Calculated properties

| compound | space group | system | theory | remark | surface energy per unit area [J/m2] |
|---|---|---|---|---|---|
| (110) VNi2Ga surface | #123 | thickness t = 3.7 Å | GAM | doubtful: it includes the strain energy of another functional's geometry | 2.16 |
| (100) ZnInNO surface | #29 | thickness t = 11.7 Å | GGA-PBEsol | - | 1.15 |
| (100) CaIr2SiGe surface | #129 | thickness t = 8.3 Å | MACE-MPA-0 (machine-learned potential) | - | 1.24 |
| (100) WNiAl surface | #65 | thickness t = 8.1 Å | HISS+SOC | doubtful: it includes the strain energy of another functional's geometry | 2.57 |
| (110) IrGaGe2 surface | #63 | thickness t = 10.7 Å | WC | doubtful: it includes the strain energy of another functional's geometry | 1.33 |
| (010) TiHf2NbO8 surface | #65 | thickness t = 10.2 Å | HSE | doubtful: it includes the strain energy of another functional's geometry | 1.00 |
| (001) Y2PtSi surface | #11 | thickness t = 7.3 Å | HSEsol+SOC | doubtful: it includes the strain energy of another functional's geometry | 1.40 |
| (100) Y4SiAs2Se surface | #119 | thickness t = 5.7 Å | r²SCAN | - | 0.73 |